Computed values

Compound & Symmetry & Method & Result \\
\hline
La2NiPt3Sb4 (lanthanum nickel platinum antimonide) & P-4m2 & DFT (r2SCAN) & 5d orbital population per Pt atom (occupied states) 9.1; occupied Pt 5d band center relative to the Fermi level -3.96 eV; 5s orbital population per Sb atom (occupied states) 1.6; occupied Sb 5s band center relative to the Fermi level -10.14 eV; 5p orbital population per Sb atom (occupied states) 3.4; occupied Sb 5p band center relative to the Fermi level -4.09 eV \\
Ag12In3Sn & P4/mmm & DFT (r2SCAN) & partial DOS of Ag 4d states at EF per eV and Ag atom 0.048; partial DOS of In 5s states at EF per eV and In atom 0.10; partial DOS of In 5p states at EF per eV and In atom 0.55; partial DOS of Sn 5s states at EF per eV and Sn atom 0.094; partial DOS of Sn 5p states at EF per eV and Sn atom 0.65 \\
Ti4AuGaN2 (titanium gold gallium nitride) & P-6m2 & DFT (r2SCAN) & electric field gradient Vzz at Ga -15.1 ×10²¹ V/m²; ηQ(Ga) 0.00; unsigned quadrupole coupling constant (QCC) of Ga 62.3 MHz; highest zero-field quadrupole resonance frequency of the Ga nuclei 31.2 MHz; electric field gradient Vzz at N -0.07 ×10²¹ V/m²; ηQ(N) 0.00 \\
YbNiO3 (ytterbium nickel oxide) & P2_1/c & r2SCAN+U & 2p orbital population per O atom (occupied states) 5.0; barycentre of the filled part of the O 2p band referenced to the valence band edge Ev -3.05 eV \\
Nb-Mn-Co compound NbMnCo2 & Fm-3m & DFT (r2SCAN) & partial DOS of Nb 4d states at EF per eV and Nb atom 0.96; partial DOS of Mn 3d states at EF per eV and Mn atom 0.15; partial DOS of Co 3d states at EF per eV and Co atom 0.20 \\
Ir2TaSi (iridium tantalum silicide) & Cmcm & DFT (r2SCAN) & volume-normalized absorption cross section of a small nanosphere in water (400–700 nm) 8.9 μm²/μm³; volume-normalized absorption cross section of a small nanosphere in water (700–1350 nm) 3.5 μm²/μm³ \\
MgInSi (magnesium indium silicide) & P2_1/m & DFT (r2SCAN) & mean Bader atomic volume of magnesium 7.0 Å3; mean Bader atomic volume of indium 30.9 Å3; mean Bader atomic volume of silicon 28.0 Å3 \\
Y8CN3S3 & R-3m & DFT (r2SCAN) & ρ × λ (worst axis) 31.6 ×10⁻¹⁶ Ω m² \\
ZrV3B4 (zirconium vanadium boride) & Pmm2 & DFT (r2SCAN) & calculated band gap Eg 0.00 eV \\
Y2RuAgC & P4/mmm & DFT (r2SCAN) & elastic constant C11 214 GPa; elastic constant C12 35.4 GPa; elastic constant C13 53.3 GPa; elastic constant C33 391 GPa; elastic constant C44 36.7 GPa; elastic constant C66 38.8 GPa \\
Cs4PtH6 (cesium platinum hydride) & Im-3m & r2SCAN+rVV10 & bare Drude plasma energy 1.85 eV; first (lowest) plasmon energy 1.10 eV; transparency window width above the plasmon energy 0.00 eV; −ε′/ε″ (633 nm) 0.04; opaque-surface solar absorptance α_sol 78 %; visible light transmittance of a 10 nm film 95 % \\
Cu2Ge (copper germanide) & P4/nmm & DFT (r2SCAN) & ρ × λ (worst axis) 9.79 ×10⁻¹⁶ Ω m² \\
CaC2O4·H2O & P21/c & r2SCAN+rVV10 shifted to the HSE06 gap & energy at which direct absorption first reaches 1 per micrometre 5.34 eV; calculated offset of the absorption onset above the band gap 0.02 eV; energy at which direct absorption first reaches 10 per micrometre 6.46 eV; α_direct at λ = 589 nm 0.00 per μm; ideal solar cell efficiency for a 0.5 μm thick absorber with direct absorption only 0.0 % \\
Eu3WO6(BO3) & P6_3 & DFT (r2SCAN) & average partial charge on europium by Bader partitioning 2.17 e; average partial charge on tungsten by Bader partitioning 3.08 e; average partial charge on boron by Bader partitioning 2.39 e; average partial charge on oxygen by Bader partitioning -1.33 e \\
Ta-Mn-Ru compound TaMnRu2 & Fm-3m & r2SCAN with spin–orbit coupling & magnetocrystalline anisotropy coefficient -1.20 MJ/m³; magnetocrystalline anisotropy (MCA) -0.44 meV per magnetic atom \\
Li6Au5Zn & C2/m & DFT (r2SCAN) & 5d orbital population per Au atom (occupied states) 9.8; occupied Au 5d band center relative to the Fermi level -4.65 eV; 3d orbital population per Zn atom (occupied states) 10; occupied Zn 3d band center relative to the Fermi level -7.46 eV \\
Hg2PaCl5 (mercury protactinium chloride) & I4/mmm & r2SCAN+rVV10 & degree of spin polarization of the current -45 % \\
Sc6SiP2Te3 & C2/m & DFT (r2SCAN) & 3d orbital population per Sc atom (occupied states) 1.8; occupied Sc 3d band center relative to the Fermi level -2.78 eV; 3p orbital population per Si atom (occupied states) 3.4; occupied Si 3p band center relative to the Fermi level -2.04 eV; 3p orbital population per P atom (occupied states) 4.1; occupied P 3p band center relative to the Fermi level -3.44 eV \\
Rb4CaPu3O8 & R-3m & hybrid DFT (HSE06) & calculated band gap in one spin channel 5.12 eV \\
LiMnIn4Se8 (lithium manganese indium selenide) & R3m & r2SCAN+rVV10 & net magnetic moment μ 0.29 Bohr magnetons per atom \\
La-Mg-Cu-Al compound LaMgCu2Al & I-4m2 & DFT (r2SCAN) & electric field gradient Vzz at Al -1.03 ×10²¹ V/m²; ηQ(Al) 0.00; unsigned quadrupole coupling constant (QCC) of Al 3.66 MHz; highest zero-field quadrupole resonance frequency of the Al nuclei 1.10 MHz \\
CaRuSb2 (calcium ruthenium antimonide) & P4/nmm & DFT (r2SCAN) & R at λ = 450 nm 49 %; R at λ = 550 nm 52 %; R at λ = 633 nm 55 %; R at λ = 650 nm 57 % \\
C48H20Cl4 & P-1 & r2SCAN+rVV10 & electron effective mass m* 13.00 m_e \\
Sc-Mg-Ir-Ga compound ScMgIr2Ga2 & P-3m1 & DFT (r2SCAN) & electric field gradient Vzz at Sc -0.62 ×10²¹ V/m²; ηQ(Sc) 0.00; unsigned quadrupole coupling constant (QCC) of Sc 3.28 MHz; highest zero-field quadrupole resonance frequency of the Sc nuclei 0.702 MHz; electric field gradient Vzz at Mg 1.33 ×10²¹ V/m²; ηQ(Mg) 0.00 \\